Simulation summary

Sn_5 cluster on uncovered β-Si3N4(0001), lowest-lying isomer found, unreacted with the support / rev-vdW-DF2 (remark: the same calculation in r2SCAN+rVV10 missed its lab check; the program warned about an electronic state; the surface is metastable, as it has a lower form) / E_b = (E_slab + n E_atom − E_cluster/slab)/n 4.36 eV
Nb_4 on clean Si(100)-p(2×2) with buckled dimers, lowest-lying isomer found, unreacted with the support / HSE06+D3(BJ)//r²SCAN+rVV10 (remark: the same calculation in r2SCAN+rVV10 missed its lab check; an atom lies within the surface; the flat form isn't level) / E_b = (E_slab + n E_atom − E_cluster/slab)/n 6.26 eV
adsorbed Mn3 cluster on otherwise adsorbate-free wurtzite ZnO(10-10), lowest-lying isomer found, unreacted with the support / GGA-PBEsol (remark: the same calculation in r2SCAN+rVV10 missed its lab check; rests on an intact structure that is metastable against reacting with the surface) / E_b = (E_slab + n E_atom − E_cluster/slab)/n 2.68 eV